DFT results

| crystal | space group | case | theory | calculated minimum direct band gap [eV] |
|---|---|---|---|---|
| pyrite PdN2 | Pa-3 | (001) surface, 7.3 Å film | HISS | 0.356 |